First-principles data

Formula & Symmetry & Functional & Wavenumber of the lowest-lying optical phonon at the Brillouin zone centre (negative if imaginary) [cm-1] \\
\hline
HfZr$_{2}$Ga$_{2}$ & P4/mbm, #127 & SevenNet-l3i5 (machine-learned potential) & 55.04 \\
TaWS$_{2}$Se$_{2}$ & Cm, #8 & rVV10 & 86.63 \\
Co3Ga2Al2 & R-3m & r2SCAN & 113.2 \\
Sc$_{3}$Ru$_{2}$Ir & P4/mmm, #123 & PBEsol & 83.90 \\
Ba2TeH2 & I4/mmm & PBEsol & 75.28 \\
Cd$_{2}$ZnSeTe$_{2}$ & I$\bar{4}$m2, #119 & Stillinger-Weber (force field) & 64.08 \\
YCu$_{2}$Ga$_{2}$ & P4/nmm, #129 & PBEsol & 63.27 \\
LaYNi2Ge4 & Amm2 & PBEsol & 61.45 \\
TiTaCu & P4/nmm & EAM (force field) & 87.88 \\
MgLaAg$_{2}$ & P6$_{3}$/mmc, #194 & PBEsol & 52.97 \\
LiTlCl$_{4}$ & C2/m, #12 & MACE-MPA-0+D3(BJ) (machine-learned potential) & 62.26 \\
Zr$_{3}$Ti$_{3}$GeSi$_{2}$ & P$\bar{6}$2m, #189 & PET-OMAD-S (machine-learned potential) & 131.4 \\
HfNbCN & P3m1, #156 & PBEsol & 91.52 \\
ordered PbS$_{0.2}$Te$_{0.8}$ & C2/m, #12 & PET-MAD-S 1.6 (machine-learned potential) & 17.55 \\
BaPdGe & P2$_{1}$3, #198 & PET-OMat-S (machine-learned potential) & 49.48 \\
AgBrCl & P2$_{1}$/m, #11 & rVV10 & 29.81 \\
Rb$_{2}$SnZn$_{2}$Te$_{4}$ & C2/m, #12 & PET-MAD-S 1.6 (machine-learned potential) & 41.99 \\
V2NiSi2 & C2/m & PET-OMat-S (machine-learned potential) & 126.3 \\
FeCo$_{3}$ & P$\bar{3}$m1, #164 & MEAM (force field) & 51.36 \\
Ca$_{2}$NbN$_{3}$ & C2/c, #15 & PET-OMat-S (machine-learned potential) & -53.99 \\
LaAt$_{3}$ & Cmcm, #63 & LDA & 37.25 \\
Y$_{6}$Bi$_{5}$Te & C2/m, #12 & SevenNet-0 (machine-learned potential) & 21.64 \\
Tl$_{2}$Cu$_{2}$GeTe$_{4}$ & Fmm2, #42 & MACE-MPA-0 (machine-learned potential) & 15.27 \\
V2Ni3 & Cmcm & PBEsol & 145.8 \\